Calculated properties

- YBiV2O8 [I-4m2], (100) surface, 10.8 Å film: LDA (remark: doubtful: it includes the strain energy of another functional's geometry) surface energy 0.6 J/m²
- Y2Al [Pnma], (001) surface, 9.4 Å film: PET-OMat-S (machine-learned potential) surface energy 1.1 J/m²
- tetragonal Ta8Ni [I4/mmm, No. 139], (110)-oriented surface, 20.2 Å film: r2SCAN+rVV10 surface energy 3.1 J/m²
- orthorhombic Co3Pt3Ni2 [Immm, No. 71], (100)-oriented surface, 5.4 Å film: EAM (force field) surface energy 2.4 J/m²
- HfPdSi2 [Pmc21], (010) surface, 20.9 Å film: HSE06 (remark: doubtful: it includes the strain energy of another functional's geometry) surface energy 2.6 J/m²
- tetragonal RhPdZnAl [P4mm, No. 99], (110)-oriented surface, 10.7 Å film: LDA (remark: doubtful: it includes the strain energy of another functional's geometry) surface energy 1.9 J/m²
- tetragonal HfTa2Ge2 [P4/mbm, No. 127], (100)-oriented surface, 6.9 Å film: r2SCAN+SOC (remark: doubtful: it includes the strain energy of another functional's geometry) surface energy 2.4 J/m²
- monoclinic KCl2 [C2/m, No. 12], (010)-oriented surface, 4.3 Å film: r2SCAN surface energy 0.3 J/m²
- orthorhombic ZrCoSi [Pnma, No. 62], (001)-oriented surface, 10.6 Å film: PBEsol surface energy 2.8 J/m²
- ZnTa2O6 [P42/mnm], (001) surface, 13.7 Å film: AM05 surface energy 2.0 J/m²
- tetragonal ZrTiFe2 [P4/mmm, No. 123], (110)-oriented surface, 8.5 Å film: HSE12s (remark: doubtful: it includes the strain energy of another functional's geometry) surface energy 3.0 J/m²
- cubic Co4CuSe8 [F-43m, No. 216], (001)-oriented surface, 14.6 Å film: vdW-DF3-opt2 (remark: doubtful: it includes the strain energy of another functional's geometry) surface energy 0.6 J/m²
- Ba2SnBi2 [Immm], (001) surface, 15.3 Å film: HSE06 (remark: doubtful: it includes the strain energy of another functional's geometry) surface energy 0.7 J/m²
- tetragonal Ti5Ru4Al [P4/mmm, No. 123], (110)-oriented surface, 8.7 Å film: HSE06 (remark: doubtful: it includes the strain energy of another functional's geometry) surface energy 2.5 J/m²
- tetragonal CoIn5 [I4/mcm, No. 140], (100)-oriented surface, 3.5 Å film: r2SCAN (remark: doubtful: it includes the strain energy of another functional's geometry) surface energy 0.6 J/m²
- cubic Fr2WBr6 [Fm-3m, No. 225], (111)-oriented surface, 18.5 Å film: PBEsol surface energy 0.1 J/m²